Relaxed structures from a DFT study of atomic Br adsorbed on Al-terminated Al3Ta(110) precovered with 6.5 Al per nm²

They can include metastable forms and reference structures, such as a clean host or a free molecule. Learned potentials proposed many of the starting structures, and made any amorphous part.

A slab (Al75BrTa18), relaxed in rev-vdW-DF2 with the first 48 atoms held:
94
Lattice="10.8783 0 0 -2.7196 12.8247 0 0 0 25" pbc="T T F"
Al 1.36 2.138 6
Al 4.079 2.138 6
Al 6.799 2.138 6
Al 9.518 2.138 6
Al -1.36 6.412 6
Al 1.36 6.412 6
Al 4.079 6.412 6
Al 6.799 6.412 6
Al -1.36 10.687 6
Al 1.36 10.687 6
Al 4.079 10.687 6
Al 6.799 10.687 6
Al 0 0 7.36
Ta 2.72 0 7.36
Al 5.439 0 7.36
Ta 8.159 0 7.36
Ta 0 4.275 7.36
Al 2.72 4.275 7.36
Ta 5.439 4.275 7.36
Al 8.159 4.275 7.36
Al 0 8.55 7.36
Ta 2.72 8.55 7.36
Al 5.439 8.55 7.36
Ta 8.159 8.55 7.36
Al 1.36 2.138 8.72
Al 4.079 2.138 8.72
Al 6.799 2.138 8.72
Al 9.518 2.138 8.72
Al -1.36 6.412 8.72
Al 1.36 6.412 8.72
Al 4.079 6.412 8.72
Al 6.799 6.412 8.72
Al -1.36 10.687 8.72
Al 1.36 10.687 8.72
Al 4.079 10.687 8.72
Al 6.799 10.687 8.72
Ta 0 0 10.079
Al 2.72 0 10.079
Ta 5.439 0 10.079
Al 8.159 0 10.079
Al 0 4.275 10.079
Ta 2.72 4.275 10.079
Al 5.439 4.275 10.079
Ta 8.159 4.275 10.079
Ta 0 8.55 10.079
Al 2.72 8.55 10.079
Ta 5.439 8.55 10.079
Al 8.159 8.55 10.079
Al 1.359 2.137 11.436
Al 4.088 2.131 11.445
Al 6.791 2.129 11.439
Al 9.519 2.14 11.434
Al -1.358 6.415 11.443
Al 1.362 6.407 11.433
Al 4.08 6.408 11.434
Al 6.797 6.42 11.428
Al -1.361 10.682 11.444
Al 1.368 10.695 11.446
Al 4.067 10.695 11.443
Al 6.792 10.686 11.439
Ta 5.452 4.297 12.696
Ta 2.703 0.004 12.835
Ta 8.158 0.005 12.83
Al 10.868 0 12.764
Ta 0.001 4.263 12.752
Ta 2.716 8.518 12.75
Al 5.422 8.549 12.826
Ta 8.151 8.559 12.77
Al 2.742 4.257 12.855
Al 8.148 4.269 12.859
Al 0.022 8.556 12.877
Al 5.437 0.027 13.071
Al 4.064 10.684 14.144
Al 1.378 2.154 14.186
Al 4.092 2.166 14.181
Al 6.795 2.166 14.162
Al 9.502 2.155 14.174
Al 1.345 6.369 14.168
Al 4.097 6.36 14.164
Al 6.784 6.396 14.168
Al 9.489 6.39 14.193
Al -1.392 10.691 14.186
Al 6.742 10.67 14.202
Al 1.319 10.768 14.181
Al 10.838 0.012 15.451
Al 2.26 8.625 15.455
Al 5.442 4.248 15.629
Al 5.474 8.489 15.598
Al 0.008 4.305 15.657
Al 2.732 4.332 15.704
Al 8.165 4.338 15.709
Al 8.058 8.532 15.652
Al -0.282 8.453 15.772
Br 3.664 8.471 17.479

A slab (Al75BrTa18), relaxed in rev-vdW-DF2 with the first 48 atoms held:
94
Lattice="10.8783 0 0 -2.7196 12.8247 0 0 0 25" pbc="T T F"
Al 1.36 2.138 6
Al 4.079 2.138 6
Al 6.799 2.138 6
Al 9.518 2.138 6
Al -1.36 6.412 6
Al 1.36 6.412 6
Al 4.079 6.412 6
Al 6.799 6.412 6
Al -1.36 10.687 6
Al 1.36 10.687 6
Al 4.079 10.687 6
Al 6.799 10.687 6
Al 0 0 7.36
Ta 2.72 0 7.36
Al 5.439 0 7.36
Ta 8.159 0 7.36
Ta 0 4.275 7.36
Al 2.72 4.275 7.36
Ta 5.439 4.275 7.36
Al 8.159 4.275 7.36
Al 0 8.55 7.36
Ta 2.72 8.55 7.36
Al 5.439 8.55 7.36
Ta 8.159 8.55 7.36
Al 1.36 2.138 8.72
Al 4.079 2.138 8.72
Al 6.799 2.138 8.72
Al 9.518 2.138 8.72
Al -1.36 6.412 8.72
Al 1.36 6.412 8.72
Al 4.079 6.412 8.72
Al 6.799 6.412 8.72
Al -1.36 10.687 8.72
Al 1.36 10.687 8.72
Al 4.079 10.687 8.72
Al 6.799 10.687 8.72
Ta 0 0 10.079
Al 2.72 0 10.079
Ta 5.439 0 10.079
Al 8.159 0 10.079
Al 0 4.275 10.079
Ta 2.72 4.275 10.079
Al 5.439 4.275 10.079
Ta 8.159 4.275 10.079
Ta 0 8.55 10.079
Al 2.72 8.55 10.079
Ta 5.439 8.55 10.079
Al 8.159 8.55 10.079
Al 1.359 2.132 11.435
Al 9.519 2.135 11.435
Al 1.361 6.41 11.436
Al 4.078 6.418 11.435
Al 6.8 6.419 11.437
Al 9.517 6.411 11.439
Al -1.356 10.678 11.441
Al 1.365 10.694 11.433
Al 4.073 10.695 11.434
Al 6.793 10.679 11.44
Al 4.088 2.128 11.453
Al 6.789 2.131 11.453
Ta 0.002 4.257 12.739
Ta 5.438 4.301 12.699
Ta 8.162 8.559 12.749
Ta 2.713 8.577 12.777
Ta -0.008 12.808 12.812
Ta 5.447 12.811 12.812
Al 8.158 12.807 12.769
Al 2.738 4.236 12.863
Al 8.14 4.242 12.868
Al 0.001 8.521 12.871
Al 5.436 8.519 12.87
Al 2.721 12.803 12.996
Al 1.38 2.123 14.172
Al 4.091 2.117 14.199
Al 6.788 2.121 14.2
Al 9.5 2.127 14.168
Al 4.086 6.346 14.167
Al 1.362 6.352 14.159
Al 6.793 6.365 14.178
Al 9.519 6.372 14.181
Al -1.352 10.659 14.177
Al 1.333 10.693 14.187
Al 4.107 10.694 14.188
Al 6.787 10.661 14.179
Al 8.158 12.816 15.472
Al 5.443 4.121 15.626
Al 0.004 4.196 15.635
Al 8.16 8.392 15.63
Al 2.732 4.255 15.719
Al 8.158 4.255 15.719
Al 0.004 8.33 15.726
Al 5.439 8.341 15.721
Al 2.724 8.384 15.655
Br 2.718 11.319 16.387

A slab (Al75BrTa18), relaxed in rev-vdW-DF2 with the first 48 atoms held:
94
Lattice="10.8783 0 0 -2.7196 12.8247 0 0 0 25" pbc="T T F"
Al 1.36 2.138 6
Al 4.079 2.138 6
Al 6.799 2.138 6
Al 9.518 2.138 6
Al -1.36 6.412 6
Al 1.36 6.412 6
Al 4.079 6.412 6
Al 6.799 6.412 6
Al -1.36 10.687 6
Al 1.36 10.687 6
Al 4.079 10.687 6
Al 6.799 10.687 6
Al 0 0 7.36
Ta 2.72 0 7.36
Al 5.439 0 7.36
Ta 8.159 0 7.36
Ta 0 4.275 7.36
Al 2.72 4.275 7.36
Ta 5.439 4.275 7.36
Al 8.159 4.275 7.36
Al 0 8.55 7.36
Ta 2.72 8.55 7.36
Al 5.439 8.55 7.36
Ta 8.159 8.55 7.36
Al 1.36 2.138 8.72
Al 4.079 2.138 8.72
Al 6.799 2.138 8.72
Al 9.518 2.138 8.72
Al -1.36 6.412 8.72
Al 1.36 6.412 8.72
Al 4.079 6.412 8.72
Al 6.799 6.412 8.72
Al -1.36 10.687 8.72
Al 1.36 10.687 8.72
Al 4.079 10.687 8.72
Al 6.799 10.687 8.72
Ta 0 0 10.079
Al 2.72 0 10.079
Ta 5.439 0 10.079
Al 8.159 0 10.079
Al 0 4.275 10.079
Ta 2.72 4.275 10.079
Al 5.439 4.275 10.079
Ta 8.159 4.275 10.079
Ta 0 8.55 10.079
Al 2.72 8.55 10.079
Ta 5.439 8.55 10.079
Al 8.159 8.55 10.079
Al 1.365 2.146 11.44
Al 4.085 2.129 11.433
Al 6.793 2.13 11.432
Al 9.515 2.147 11.441
Al -1.358 6.413 11.44
Al 1.358 6.406 11.437
Al 4.081 6.407 11.435
Al 6.798 6.415 11.436
Al -1.361 10.69 11.435
Al 6.799 10.693 11.435
Al 1.369 10.694 11.452
Al 4.07 10.697 11.452
Ta -0.003 4.266 12.749
Ta 2.72 8.524 12.699
Ta 8.156 8.568 12.739
Al 0.001 0.016 12.768
Ta 2.711 0.014 12.812
Ta 8.166 0.016 12.812
Ta 5.446 4.247 12.777
Al 2.722 4.306 12.871
Al 8.157 4.302 12.872
Al 0.018 8.582 12.868
Al 5.42 8.589 12.863
Al 5.438 0.02 12.998
Al 4.052 2.131 14.187
Al 6.825 2.132 14.186
Al 1.372 2.164 14.18
Al 9.51 2.166 14.178
Al -1.36 6.454 14.182
Al 1.367 6.458 14.178
Al 4.074 6.479 14.168
Al 6.797 6.471 14.158
Al -1.343 10.698 14.17
Al 1.369 10.703 14.199
Al 4.067 10.707 14.199
Al 6.778 10.701 14.171
Al 10.872 0.008 15.47
Al 0 4.43 15.631
Al 8.155 8.623 15.635
Al 2.715 8.704 15.627
Al 5.437 4.439 15.655
Al 2.723 4.483 15.721
Al 8.157 4.495 15.727
Al 0.002 8.567 15.719
Al 5.427 8.57 15.717
Br 5.444 1.511 16.392

A slab (Al75BrTa18), relaxed in rev-vdW-DF2 with the first 48 atoms held:
94
Lattice="10.8783 0 0 -2.7196 12.8247 0 0 0 25" pbc="T T F"
Al 1.36 2.138 6
Al 4.079 2.138 6
Al 6.799 2.138 6
Al 9.518 2.138 6
Al -1.36 6.412 6
Al 1.36 6.412 6
Al 4.079 6.412 6
Al 6.799 6.412 6
Al -1.36 10.687 6
Al 1.36 10.687 6
Al 4.079 10.687 6
Al 6.799 10.687 6
Al 0 0 7.36
Ta 2.72 0 7.36
Al 5.439 0 7.36
Ta 8.159 0 7.36
Ta 0 4.275 7.36
Al 2.72 4.275 7.36
Ta 5.439 4.275 7.36
Al 8.159 4.275 7.36
Al 0 8.55 7.36
Ta 2.72 8.55 7.36
Al 5.439 8.55 7.36
Ta 8.159 8.55 7.36
Al 1.36 2.138 8.72
Al 4.079 2.138 8.72
Al 6.799 2.138 8.72
Al 9.518 2.138 8.72
Al -1.36 6.412 8.72
Al 1.36 6.412 8.72
Al 4.079 6.412 8.72
Al 6.799 6.412 8.72
Al -1.36 10.687 8.72
Al 1.36 10.687 8.72
Al 4.079 10.687 8.72
Al 6.799 10.687 8.72
Ta 0 0 10.079
Al 2.72 0 10.079
Ta 5.439 0 10.079
Al 8.159 0 10.079
Al 0 4.275 10.079
Ta 2.72 4.275 10.079
Al 5.439 4.275 10.079
Ta 8.159 4.275 10.079
Ta 0 8.55 10.079
Al 2.72 8.55 10.079
Ta 5.439 8.55 10.079
Al 8.159 8.55 10.079
Al 1.359 2.137 11.447
Al 4.088 2.131 11.45
Al 6.791 2.131 11.448
Al 9.521 2.138 11.448
Al -1.36 6.412 11.436
Al 1.36 6.407 11.432
Al 4.079 6.412 11.432
Al 6.799 6.418 11.432
Al -1.362 10.687 11.449
Al 1.368 10.694 11.448
Al 4.071 10.694 11.449
Al 6.8 10.688 11.447
Ta -0.001 4.271 12.734
Ta 5.443 4.302 12.705
Ta 2.715 8.523 12.705
Ta 8.159 8.554 12.735
Al 0 0 12.762
Ta 2.714 -0.001 12.845
Ta 8.165 0.001 12.845
Al 2.73 4.273 12.868
Al 8.15 4.275 12.866
Al 0.008 8.55 12.866
Al 5.428 8.552 12.868
Al 5.439 0 13.126
Al 1.359 2.138 14.199
Al 9.522 2.144 14.196
Al 4.081 2.163 14.179
Al 6.798 2.165 14.176
Al -1.36 6.412 14.178
Al 1.357 6.411 14.173
Al 4.079 6.412 14.188
Al 6.802 6.413 14.174
Al -1.363 10.682 14.198
Al 1.36 10.66 14.176
Al 4.078 10.661 14.18
Al 6.799 10.685 14.2
Al 10.874 -0.001 15.483
Al 0.001 4.245 15.628
Al 5.442 4.242 15.613
Al 2.717 8.582 15.613
Al 8.157 8.58 15.629
Al 2.72 4.325 15.715
Al 8.162 4.333 15.714
Al -0.004 8.49 15.714
Al 5.438 8.497 15.716
Br 10.87 0.006 17.797

A slab (Al75BrTa18), relaxed in rev-vdW-DF2 with the first 48 atoms held:
94
Lattice="10.8783 0 0 -2.7196 12.8247 0 0 0 25" pbc="T T F"
Al 1.36 2.138 6
Al 4.079 2.138 6
Al 6.799 2.138 6
Al 9.518 2.138 6
Al -1.36 6.412 6
Al 1.36 6.412 6
Al 4.079 6.412 6
Al 6.799 6.412 6
Al -1.36 10.687 6
Al 1.36 10.687 6
Al 4.079 10.687 6
Al 6.799 10.687 6
Al 0 0 7.36
Ta 2.72 0 7.36
Al 5.439 0 7.36
Ta 8.159 0 7.36
Ta 0 4.275 7.36
Al 2.72 4.275 7.36
Ta 5.439 4.275 7.36
Al 8.159 4.275 7.36
Al 0 8.55 7.36
Ta 2.72 8.55 7.36
Al 5.439 8.55 7.36
Ta 8.159 8.55 7.36
Al 1.36 2.138 8.72
Al 4.079 2.138 8.72
Al 6.799 2.138 8.72
Al 9.518 2.138 8.72
Al -1.36 6.412 8.72
Al 1.36 6.412 8.72
Al 4.079 6.412 8.72
Al 6.799 6.412 8.72
Al -1.36 10.687 8.72
Al 1.36 10.687 8.72
Al 4.079 10.687 8.72
Al 6.799 10.687 8.72
Ta 0 0 10.079
Al 2.72 0 10.079
Ta 5.439 0 10.079
Al 8.159 0 10.079
Al 0 4.275 10.079
Ta 2.72 4.275 10.079
Al 5.439 4.275 10.079
Ta 8.159 4.275 10.079
Ta 0 8.55 10.079
Al 2.72 8.55 10.079
Ta 5.439 8.55 10.079
Al 8.159 8.55 10.079
Al 1.359 2.137 11.447
Al 4.088 2.131 11.45
Al 6.791 2.131 11.448
Al 9.521 2.138 11.449
Al -1.36 6.412 11.436
Al 1.36 6.407 11.432
Al 4.08 6.412 11.432
Al 6.799 6.417 11.432
Al -1.362 10.687 11.448
Al 1.368 10.694 11.448
Al 4.071 10.694 11.449
Al 6.8 10.688 11.447
Ta 0 4.271 12.734
Ta 5.443 4.302 12.705
Ta 2.716 8.522 12.705
Ta 8.159 8.554 12.734
Al -0.001 0 12.762
Ta 2.713 -0.001 12.845
Ta 8.164 0.001 12.845
Al 2.731 4.273 12.868
Al 8.15 4.274 12.867
Al 0.009 8.55 12.866
Al 5.429 8.553 12.868
Al 5.439 0 13.126
Al 1.361 2.14 14.198
Al 9.523 2.141 14.199
Al 4.081 2.164 14.18
Al 6.799 2.165 14.176
Al -1.359 6.412 14.178
Al 1.357 6.412 14.174
Al 4.08 6.413 14.188
Al 6.802 6.413 14.173
Al -1.362 10.68 14.196
Al 1.361 10.66 14.176
Al 4.078 10.662 14.18
Al 6.8 10.688 14.201
Al 0.012 0 15.484
Al 0.002 4.245 15.628
Al 5.442 4.242 15.613
Al 2.717 8.583 15.613
Al 8.158 8.579 15.628
Al 2.721 4.328 15.716
Al 8.163 4.334 15.714
Al -0.003 8.491 15.714
Al 5.438 8.499 15.715
Br 0.044 0.001 17.799
